DFT results

r²SCAN+D4 gives Te substituting for Po in HgAl2Po4 in I-4 (1 in 20) (remark: doubtful: it includes the strain energy of another functional's geometry) an energy of substitution of -0.38 eV.
PET-MAD-S 1.6 (machine-learned potential) gives Li substituting for Ag in Ti2Ag in I4/mmm (1 in 9) an energy of substitution of 0.46 eV.
r²SCAN+rVV10 predicts that nickel incorporated on the copper sublattice (site 4 of 5) in monoclinic Cu₇Co in P2/m (sublattice concentration 1/28) (remark: doubtful: it includes the strain energy of another functional's geometry) has an energy of substitution of -0.02 eV.
DFT (PBEsol) predicts that cobalt incorporated on the iron sublattice in tetragonal Al₃FeRu₄ in P4/mmm (sublattice concentration 1/4) has an energy of substitution of 0.59 eV.